Computed values

compound & symmetry & case & method & defect formation energy [eV] \\
\hline
CrI3 & P-31m & neutral I vacancy, 24-atom cell, Cr-rich & r2SCAN+D3(BJ) & 0.81 \\